Task: estimate the hybrid DFT (HSE06) result for a neutral nitrogen vacancy (V$_{\mathrm{N}}$) (site 5 of 6) in K$_2$CdN$_{12}$ (C2/m) (periodic cell with 45 atoms).
Answer: theoretical widest gap near the Fermi level 2.880 eV, theoretical gap between filled and empty levels 1.326 eV, net spin moment of the cell 1 μB and largest spin moment on one atom 0.205 μB

Q: What does hybrid DFT (HSE06) give for Li$_6$Ta$_6$O$_{17}$N (P1)?
A: The theoretical widest gap near the Fermi level is 2.841 eV, the theoretical gap between filled and empty levels is 2.414 eV and the largest spin moment on one atom is 0.667 μB.

Q: What does B1WC give for a rhenium substitutional (Re$_{\mathrm{Ge}}$) (site 1 of 2) in ST12 germanium (1 out of 48) (remark: doubtful)?
A: The theoretical widest gap near the Fermi level is 0.634 eV and the theoretical gap between filled and empty levels is 0.634 eV.

Q: What does r2SCAN+rVV10 give for HInO$_2$ (P2$_1$3)?
A: The theoretical widest gap near the Fermi level is 2.407 eV and the theoretical gap between filled and empty levels is 2.407 eV.
As measured, HInO2 (phase not stated) has a band gap of 3.7 eV.